Calculated properties

aqueous [NiF3(H2O)3]⁻, octahedral, triplet / ωB97M-V/SMD//B3LYP-D4 with no outer waters / Ni charge in Knizia's intrinsic atomic orbital scheme 1.42 e / average IAO charge per F ligand -0.85 e / average intrinsic atomic orbital (IAO) charge per coordinated water molecule 0.04 e / q_IAO(most positive H) 0.424 e / spin density condensed to the nickel atom 1.79
Al(CH3CH(CH2)CH3)2(acac) adsorbed on Al-terminated θ-CuAl2(001), acac: acetylacetonate / detailed balance with unit sticking on rev-vdW-DF2 (remark: this method missed its lab check on binding energies) / log10 of the desorption rate constant in s⁻¹ at 200 °C -0.4 / log10 of the desorption rate constant in s⁻¹ at 300 °C 3.3 / log10 of the desorption rate constant in s⁻¹ at 400 °C 5.9
gaseous AuCl(PH3), name: chloro(phosphine)gold / ωB97M-V//ωB97X-D3(BJ) (remark: the ion may have a lower form) / change in anion energy upon geometry optimization from the neutral structure -0.08 eV
amorphous SiO₂ with an OH coverage of 4.1 nm⁻², etch step (*O)3Si(OH) + H2O(g) + H2O(g) → (*O)2Si(OH)2 + *OH + H2O(g) (H2O breaking the Si-O back bond, with a second H2O as the proton's relay), Si site, starting Si-O bonds (Å): 1.59, 1.61, 1.64, 1.65, cell 1.45 nm² / rev-vdW-DF2//r²SCAN+rVV10 (remark: not checked against measurements; a better way to the gas may need less; one patch of a glass that a learned potential made; one site of one small amorphous model; the surface is metastable, as it has a lower form) / energy to desorb the gaseous product 0.68 eV
gas-phase dissociative ionization e⁻ + GaEtCl → GaCl + C2H5⁺ + 2 e⁻ / ωB97M-V//ωB97X-D3(BJ) (remark: not checked against measurements) / thermodynamic threshold energy at 0 K 8.63 eV
aqueous half-reaction [AsO3(OH)]²⁻ + 2 H⁺ + 2 e⁻ ⇌ [AsO2(OH)]²⁻ + H2O / PBE0-D3(BJ)/SMD//B3LYP-D4 with no outer waters (remark: the same calculation in ωB97M-V/SMD missed its lab check; the method's mean absolute error on like measurements is 0.38 V) / standard electrode potential vs SHE 0.04 V
hydroxylated (1̄11) face of monoclinic-phase ZrO₂ with bridge-bonded OH at an areal density of 4.5 nm⁻², band of the O-H stretch of OH bonded to two Zr (4 modes per cell) at the reacting site before the step O-H* + MoO2Cl2 → O-MoO2Cl* + HCl, cell area 1.3 nm² / r²SCAN+rVV10 (remark: such values missed their lab check in r2SCAN+rVV10) / min. harmonic freq. in the band 3745 cm^-1 / harmonic vibrational frequency of the band's highest mode 3777 cm^-1
BHBr + Br⁻ channel of DEA to gaseous BHBr₂ / CCSD(T)//ωB97X-D3(BJ) (remark: not checked against measurements) / thermodynamic threshold energy at 0 K 1.09 eV
otherwise Cl-passivated Si(001)-(2 × 1) surface, reaction SiHCl(g) → SiHCl* (addition to dangling bonds; the Si atom bridges the two sites) at the two atoms of one dimer (bare Si and bare Si), 2.36 nm² supercell / r²SCAN+rVV10 / change in the cell's outward dipole (with the products adsorbed, from the surface before the step) 0.09 e Å
gas-phase ion-pair formation e⁻ + ZrF4(PMe3) → ZrF4⁻ + PMe3⁺ + e⁻ / PBE0-D3(BJ)//ωB97X-D3(BJ) (remark: not checked against measurements) / thermodynamic threshold energy at 0 K 7.90 eV
bare, unpassivated (110) NiAl, O atom (bonded to C; O-C 1.17 Å) of intact adsorbed Co(CO)3(NO), adsorption density 1.08 nm⁻² / r²SCAN on r²SCAN+rVV10 geometries / Bader charge on O in the ground state -1.15 e / Bader charge of O with the core hole (hole charge included) -0.75 e / extra electrons in the adsorbate's Bader volumes with the core hole relative to the ground state (overestimate of charge transfer) 0.90
gaseous ScI / ωB97M-V//PBE0-D3(BJ) (remark: spin-contaminated; a ground state's spin is unsure) / ground-state spin multiplicity 1
gaseous V(SiH3)Cl3, name: trichloro(silyl)vanadium / ωB97X-D3(BJ) / lowest Hirshfeld spin population among the chlorine atoms -0.02 / maximum Hirshfeld Nα − Nβ on one Cl atom 0.04
(100) germanium with a 2×1 dimer reconstruction and every dimer atom singly F-terminated, etch step (*Ge)2GeF2 + HF(g) → (*Ge)GeF3 + *GeH (HF breaking the Ge-Ge back bond; once the site has reacted with 1 F2), 1.28 nm² surface cell / r²SCAN+rVV10 (remark: its k-points omit Γ, so the gap may be too wide) / slab HOMO energy vs. vacuum before the reaction step -7.32 eV / slab LUMO energy vs. vacuum before the reaction step -5.97 eV
clean Pt(111) surface, reaction HfCp2Me2 → Hf(C5H5)2Me* + Me* (HfCp2Me2 = bis(cyclopentadienyl)dimethylhafnium), 1.07 nm² supercell / rev-vdW-DF2//r²SCAN+rVV10 (remark: r2SCAN+rVV10 missed its lab check on barriers; a lower path may exist; its electronic state is in doubt) / apparent activation energy relative to the separated reactants -1.39 eV
Mo (molybdenum) (Im3̄m, cubic), Ni on a lattice site / r²SCAN + defect scattering theory / dilute-limit defect resistivity per at.% 6.16 μΩ cm per at.%
anion-doped polar o-Hf₀.₅Zr₀.₅O₂ with 6.25% of the anion sites occupied by N and 3.12% of the O sites vacant as charge compensation, zero stress, single Hf₁₆Zr₁₆O₅₈N₄ SQS, single domain, axis 1 ∥ long axis, axis 3 ∥ P (fluorite reference) / DFT (r2SCAN) (remark: not checked against measurements) / C44 77 GPa / C55 74 GPa / C66 102 GPa
underdense amorphous InGaZnO₄ of density 5.53 g/cm³, O atom (bonded to 2 In and 1 Ga; to 3 In and 1 Ga without the defect; 3.55 Å from the defect) at interstitial H (charge -1; as a hydroxyl; nearest metals Zn at 2.5 Å, Ga at 2.6 Å, In at 2.7 Å, Zn at 2.8 Å and Ga at 3.0 Å) / DFT (r2SCAN) (remark: such values missed their lab check; a learned potential made the glass; the structure isn't a minimum in HSE06; metals trap two of the electrons, and in HSE06 such forms are almost never as stable as charge +1; includes a lasting rearrangement of the glass) / C_Q (e²qQ/h) of ¹⁷O -3.11 MHz / quadrupolar asymmetry 0.89
the gas-phase ion-pair formation e⁻ + Ge(SiMe3)Cl3 → GeCl3⁻ + SiMe3⁺ + e⁻ / PBE0-D3(BJ)//ωB97X-D3(BJ) (remark: not checked against measurements) / thermodynamic threshold energy at 0 K 5.82 eV
AlN (wurtzite), Gd content 16.7% of cation sites, film orientation (0001), biaxial strain -2%, one Al₄₀Gd₈N₄₈ SQS, switching path: uniform, via layered hexagonal / DFT (LDA) (remark: not checked against measurements) / polarization reversal barrier 536.7 meV per formula unit / energy difference between the reversed and initial states at fixed dopant positions 8.6 meV per formula unit
one W adatom on strained Cu(100) (εxx = εyy = +3%) / RPBE (remark: the same calculation in r2SCAN+rVV10 missed its lab check on metal adatoms; the adatom is metastable, as it's lower once it enters or rearranges the surface; functionals disagree on its spin) / Eb of the adatom relative to the free atom (negative = bound) -3.066 eV
Fd-3m Ge_(1−x)Bi_x with x = 1.56% (6.8×10²⁰ substitutional Bi atoms per cm³), neutral dopants on a regular lattice, r2SCAN cell of the dopant-free crystal, SOC off, L valley used for the CBM / DFT (r2SCAN) (remark: not checked against measurements) / Fermi energy referenced to the CBM (RBA, dopant-free host, same electron density) 0.409 eV / g(EF) of the undoped host in the rigid-band model at equal electron concentration 4.4e+21 per eV per cm³
HfO2 (Pca21), F on O's site, charge 0, spin 1/2, on the O site with 3 Hf at a mean 2.10 Å, about C1 symmetry, nucleus: O with 4 Hf at 2.12 to 2.21 Å, 2.14 Å from the atom with the most spin / r²SCAN on HSE06 geometries (remark: this charge is never the stable one; the electron may be partly the host's own) / ¹⁷O NQCC 0.81 MHz / site spin magnetisation (Voronoi-cell integration) 0.092 electrons
gaseous SbBr3, name: antimony tribromide / ωB97X-D3(BJ) / distance between the central Sb atom and a coordinating Br atom 2.469 Å / θ_min(Br–Sb–Br) 97 ° / θ_max(Br–Sb–Br) 98 °